Calculations on RbScTe₂ (R-3m) with r²SCAN yield a modulus of elasticity in shear of 20 GPa and a tensile modulus of 49 GPa. With r²SCAN, we obtain for SrPt₂O₆ (P-31m) a modulus of elasticity in shear of 39 GPa and a tensile modulus of 104 GPa.